Zr2Ru5GeB2 (P4/mbm) / hybrid DFT (HSE06) / calculated electronic band gap 0.00 eV
orthorhombic Mn (Cmcm) / DFT (r2SCAN) / formation enthalpy 0.08 eV/atom [observed: Mn (β, P4332): formation enthalpy = 2 kJ/mol (298 K)]
monoclinic Au5Pt3La4 (Pm) / DFT (r2SCAN) / La 5d partial density of states at the Fermi level per eV per La atom 0.65 / La 4f partial density of states at the Fermi level per eV per La atom 0.078 / Pt 5d partial density of states at the Fermi level per eV per Pt atom 0.11 / Au 5d partial density of states at the Fermi level per eV per Au atom 0.045
monoclinic Cu3YP2 (C2/m) / DFT (r2SCAN) / formation enthalpy -0.64 eV/atom
Hf3Zr3PtBi2 (P-62m) / DFT (r2SCAN) / plasma frequency 3.25 eV / Fermi velocity vF (rms) 4.04 ×10⁵ m/s / figure of merit ρ0λ 19.2 ×10⁻¹⁶ Ω m² / ħω_p,min 1.52 eV / maximum plasma frequency 5.21 eV / product of resistivity and electron mean free path along the most favourable axis 7.49 ×10⁻¹⁶ Ω m²
cubic Ni3Sb4O6F6 (I-43m) / hybrid DFT (HSE06) / calculated electronic band gap 4.31 eV
cubic Pd12Y4P (Im-3m) / DFT (r2SCAN) / C11 196 GPa / C12 115 GPa / C44 37.3 GPa
Fe4TeSe3 (Amm2) / r²SCAN+rVV10 / electron mass parallel to the a-axis 2.3 m_e / me*[010] 2.4 m_e / electron effective mass me* along the c direction 15 m_e
orthorhombic RuSr2RbO5 (Immm) / DFT (r2SCAN) / calculated min. direct gap 1.50 eV
BaZrSe2S (P4/mmm) / r²SCAN+rVV10 / minimum zirconium–sulfur bond distance d_min 2.49 Å / minimum zirconium–selenium bond distance d_min 2.63 Å / minimum barium–selenium bond distance d_min 3.62 Å
trigonal Ga2PtRh2 (P-3m1) / DFT (r2SCAN) / calculated electronic band gap 0.00 eV
trigonal AlAsO4 (P3121) / DFT (r2SCAN) / unsigned quadrupole coupling constant (QCC) of As 10.3 MHz / highest zero-field quadrupole resonance frequency of the As nuclei 5.74 MHz